monoclinic Sn2NiCa2 (C2/m, #12), neutral missing Ni atom (v_Ni), 30-atom cell by HSE06 hybrid DFT → D(E) averaged from about 0.4 eV below to about 0.4 eV above E_F 0.403 states/eV per atom
HfNb2Se6, Ta substituting for Nb in a sheet, 1 in 6 by r2SCAN meta-GGA (remark: doubtful: the cells may differ in a second way, such as a distortion that only some of them made, so their differences needn't come from the stated change) → D(E) averaged from about 0.4 eV below to about 0.4 eV above E_F 0.295 states/eV per atom